DFT results

AgNa2VSe4 (I-42m, No. 121), fixed KNa2VSe4 cell by N12-SX => calculated smallest valence-to-conduction band gap at the same k-point 1.234 eV
C5H6N2S5 (P-1, No. 2) by evGW@r2SCAN => calculated smallest valence-to-conduction band gap at the same k-point 3.538 eV